DFT results

MgGe2SiO5 [P3m1] by vdW-DF-cx → calculated smallest valence-to-conduction band gap at the same k-point 0.411 eV
Ge3Si5 [Cmm2], 6 GPa by DFT-LDA → calculated smallest valence-to-conduction band gap at the same k-point 0.269 eV
LaYAl2O6 [I-42m], -3% uniaxial strain parallel to [001] by HSE06 hybrid DFT → calculated smallest valence-to-conduction band gap at the same k-point 5.435 eV
Cd5ZnS3Se3 [P3m1], (0001) in-plane biaxial strain of +0.5% by HSE06@PBE → calculated smallest valence-to-conduction band gap at the same k-point 1.504 eV
BeGeP2 [I-42d] by HSE06@PBE → calculated smallest valence-to-conduction band gap at the same k-point 1.889 eV
elpasolite (K2NaAlF6), (110) plane strained biaxially by +3%, remaining dimensions unchanged by revPBE+D3(BJ) → calculated smallest valence-to-conduction band gap at the same k-point 6.846 eV
Ge3SiO8 [Cmmm], (100) in-plane biaxial strain of +1% by PBE0@PBE → calculated smallest valence-to-conduction band gap at the same k-point 4.199 eV
YSc2InN4 [I4/mmm] by revPBE → calculated smallest valence-to-conduction band gap at the same k-point 0.749 eV
Ge2Bi2SeTe4 [Cm] by GLLB-SC → calculated smallest valence-to-conduction band gap at the same k-point 0.651 eV
ZrO2 [P42/nmc], (001) plane strained biaxially by -3.6%, remaining dimensions unchanged by r2SCAN meta-GGA → calculated smallest valence-to-conduction band gap at the same k-point 5.014 eV; vs measured: ZrO2 (tetragonal, P42/nmc): smallest direct gap = 5.87 eV (film, nanostructure, 5 nm layers in Al2O3 nanolaminate, Al2O3 absorption subtracted, optical transmission and reflection)
YBiAl2O6 [R32], same cell size and shape as LaBiAl2O6 by DFT (PBE) → calculated smallest valence-to-conduction band gap at the same k-point 2.599 eV
CuPt-ordered GaAlAs2, (0001) in-plane biaxial strain of +2% by GW (G0W0@PBEsol) → calculated smallest valence-to-conduction band gap at the same k-point 0.973 eV
ScInN2 [R-3m], -3% uniaxial strain parallel to [0001] by HSE03 → calculated smallest valence-to-conduction band gap at the same k-point 3.615 eV
CsO [Immm], 2 GPa by HSE06@PBE → calculated smallest valence-to-conduction band gap at the same k-point 3.467 eV
antifluorite Mg2Sn [Fm-3m] by r2SCAN meta-GGA → calculated smallest valence-to-conduction band gap at the same k-point 2.017 eV; vs measured: smallest direct gap = 1.2 eV
WMo3O12 [Pm], (001) in-plane biaxial strain of -0.5% by HSE06@PBE → calculated smallest valence-to-conduction band gap at the same k-point 3.765 eV
LuYAl2O6 [R32] by SCAN → calculated smallest valence-to-conduction band gap at the same k-point 5.928 eV
CaCO3 [Pnma], +2.4% biaxial strain in the (001) plane by r2SCAN meta-GGA → calculated smallest valence-to-conduction band gap at the same k-point 5.529 eV
3C-SiC [F-43m], +2% biaxial strain in the (111) plane, other dimensions held by DFT-LDA → calculated smallest valence-to-conduction band gap at the same k-point 4.343 eV; vs measured: unstrained SiC (cubic, F-43m): smallest direct gap = 6.0 eV (300 K)
LuPb2TaO6 [R3], same cell size and shape as LaPb2TaO6 by HSEsol → calculated smallest valence-to-conduction band gap at the same k-point 3.280 eV
SnSi3O8 [Cmmm] by DFT (PBEsol) (remark: doubtful) → calculated smallest valence-to-conduction band gap at the same k-point 3.330 eV
CsAgO [I4/mmm], 4 GPa by PBE+rVV10L → calculated smallest valence-to-conduction band gap at the same k-point 1.228 eV
thortveitite-type Cd2As2O7 [C2/m], +0.75% biaxial strain in the (001) plane by HSE06@PBE → calculated smallest valence-to-conduction band gap at the same k-point 3.608 eV
GaAlN2 [P3m1], +3.6% uniaxial strain parallel to [1-100] by HSE06@PBE → calculated smallest valence-to-conduction band gap at the same k-point 3.627 eV